Task: estimate the r2SCAN+U result for CeGa₃(BO₃)₄ (R32).
Answer: nearest-neighbour B–O distance 1.36 Å, nearest-neighbour Ga–O distance 1.92 Å and nearest-neighbour Ce–O distance 2.41 Å

Q: What does DFT-r2SCAN give for MgCu₄Ge (F-43m)?
A: The nearest-neighbour Cu–Cu distance is 2.42 Å, the nearest-neighbour Cu–Ge distance is 2.85 Å and the nearest-neighbour Mg–Cu distance is 2.85 Å.

Task: estimate the DFT-r2SCAN result for YMgCo2Ge2 (P-3m1).
Answer: nearest-neighbour Co–Ge distance 2.42 Å, nearest-neighbour Mg–Co distance 2.58 Å and nearest-neighbour Y–Ge distance 3.02 Å

Q: What does DFT-r2SCAN give for Y₄CoZn₃ (P4/mmm)?
A: The nearest-neighbour Y–Co distance is 2.98 Å and the nearest-neighbour Y–Zn distance is 3.07 Å.

Q: What does DFT-r2SCAN give for La2CP (P1)?
A: The nearest-neighbour C–C distance is 1.36 Å, the nearest-neighbour La–C distance is 2.54 Å and the nearest-neighbour La–P distance is 2.90 Å.

Task: estimate the r2SCAN+rVV10 result for Sr3Pd2Bi4 (C2/m).
Answer: nearest-neighbour Pd–Bi distance 2.67 Å, nearest-neighbour Sr–Pd distance 3.12 Å and nearest-neighbour Sr–Bi distance 3.44 Å

Q: What does DFT-r2SCAN give for AgSnNb₂S₄ (P-3m1)?
A: The nearest-neighbour Ag–S distance is 2.39 Å, the nearest-neighbour Nb–S distance is 2.48 Å and the nearest-neighbour Sn–S distance is 2.81 Å.

Q: What does DFT-r2SCAN give for YNi₂ (P6/mmm)?
A: The nearest-neighbour Ni–Ni distance is 2.27 Å and the nearest-neighbour Y–Ni distance is 2.97 Å.